Formula	Symmetry	System	Functional	Volume per atom [Å³ per atom]
ordered Cs0.25K0.75H	I4/mmm	at 1.5 GPa	CHGNet 0.3.0 (machine-learned potential)	23.3